Simulation summary

crystal; space group; functional; remark; energy relative to the ordered I212121 structure [meV/atom]
CuAlSTe; Pmm2; PBEsol; doubtful: it relaxed to a cell whose proportions differ from the given one's by over 8%; 6.819